Calculated properties

r²SCAN predicts that Co_Pt in HfPtGe (P31m) (1/9 substitution) (remark: doubtful: the cells may differ in a second way, such as a distortion that only some of them made, so their differences needn't come from the stated change) has a unit-cell parameter a of 6.660 Å and an average distance from the impurity site to the 12 nearest atoms of 2.824 Å.
r²SCAN gives As_N in TaMoN (P4/nmm) (25% As-doped) a DOS near E_F (about ±0.4 eV) of 0.388 states/eV per atom.